| Formula | System | Method | Remark | ¹¹⁵In quadrupolar coupling constant C_Q [MHz] | Electric field gradient asymmetry parameter |
|---|---|---|---|---|---|
| a-InGaZnO4 (cooling rate 270 K/ps) | In atom (bonded to 5 O; to 6 O without the defect; 3.46 Å from the defect) at an O vacancy holding two H (charge +2; as one H on metal and a hydroxyl; the missing O was bonded to 2 In and 1 Ga; nearest metals Ga at 1.8 Å, In at 2.4 Å, Zn at 2.9 Å, In at 3.0 Å and In at 3.7 Å) | r2SCAN meta-GGA | such values missed their lab check, which had only other elements; a learned potential made the glass | 206 | 0.63 |